Computed values

When triclinic Pt5 Se9 Te1 (space group P1) is calculated with r2SCAN+rVV10, the cell length a is 3.766 Å, the unit cell dimension b is 6.457 Å and the unit-cell parameter c is 14.05 Å.